Calculated properties

We ran r2SCAN meta-GGA on neutral Va_Ac in ScAcO3 (R-3c) (40-atom supercell, referenced to the pure elements) and found that its ΔE_f is 13.26 eV.
When ordered ZnSnP1.5Sb0.5 (P1) is calculated with SevenNet-0 (machine-learned potential), the V/N is 25.2 Å³/atom.
When the RhRuCaC2(100) surface (I-4m2) (slab thickness = 7.4 Å) is calculated with HSE06 hybrid DFT, the D(E) averaged from about 0.2 eV below to about 0.2 eV above E_F is 0.186 states/eV per atom.
When neutral Va_Mg in AgMgP (F-43m) (24-atom supercell, referenced to the pure elements) is calculated with SOGGA11 (remark: doubtful), the ΔE_f is 2.61 eV.